Calculated properties

| Crystal | Space group | Case | Theory | Remark | Result |
|---|---|---|---|---|---|
| Zr adatom on a free-standing 1H-MoS2 monolayer containing a single top-layer S vacancy | - | - | RPBE on r2SCAN+rVV10 geometries | the same calculation in r2SCAN+rVV10 missed its lab check | binding energy (at its deepest site, against the free atom, positive if bound) 5.99 eV; energy relative to the free atom (at the transition state for passing through) -0.97 eV; energy relative to an adatom on the pristine sheet (at its deepest site) -3.47 eV; energy relative to an adatom on the pristine sheet (at the transition state for passing through) 1.55 eV |
| monoclinic ZrO2 | P21/c | N on O's site next to interstitial H, in its lowest form at each charge | r²SCAN | the pair may not be bound; not checked against measurements | relaxation volume (charge -2, Fermi level at the valence band top) 7.8 Å³; relaxation volume (charge -2, Fermi level at the conduction band bottom) 7.5 Å³; slope of the formation energy with tensile biaxial strain in the (001) plane (charge -2, Fermi level at the valence band top) -155 meV/%; slope of the formation energy with tensile strain under uniaxial stress along [100] (charge -2, Fermi level at the valence band top) -140 meV/% |
| 4H-SiC | P63mc | F on C's site, on the quasi-cubic site of C, net spin 1 μB at charge +2 and 0 μB at charge +1 | HSE | one charge is never the lowest (negative U) | mass-weighted displacement ΔQ between the charge states (+2/+1) 3.00 amu^½ Å; largest displacement of an atom between the charge states (+2/+1) 0.35 Å |
| InGaZnO4 quenched into the amorphous state at 270 K ps⁻¹ | - | O atom (bonded to 2 In and 2 Ga; to 1 In and 2 Ga without the defect; 3.32 Å from the defect) at interstitial H (charge -1; as a hydroxyl; nearest metals Ga at 2.6 Å, Zn at 2.6 Å, Ga at 2.7 Å, Zn at 2.7 Å and In at 3.0 Å) | r²SCAN | not checked against measurements; a learned potential made the glass; it may ionize in a larger cell; metals trap two of the electrons, and in HSE06 such forms are almost never as stable as charge +1; includes a lasting rearrangement of the glass; without the cell's charged background, about 0.2 eV higher per unit of positive charge; with the core hole its sign may differ | initial-state O 1s binding-energy shift (relative to its element's mean in the defect-free film) -0.04 eV; initial-state O 1s binding-energy shift (relative to the same atom without the defect) -0.72 eV |